Calculated properties

1. Al₄P₃As (No. 6): PET-OMAD-S+D3(BJ) (machine-learned potential) average volume per atom 20.5 Å³ per atom